{"compound": "baddeleyite-type HfO2", "system": "complex formed by oxygen-site carbon and oxygen-site sulfur, charge +2, on the O site with 3 Hf at 2.04 to 2.14 Å, atom: C with 1 O at 1.53 Å, 1 S at 1.84 Å and 2 Hf at 2.16 to 2.30 Å, part of the defect", "method": "r2SCAN", "Bader charge of C (ground state) [e]": -0.43}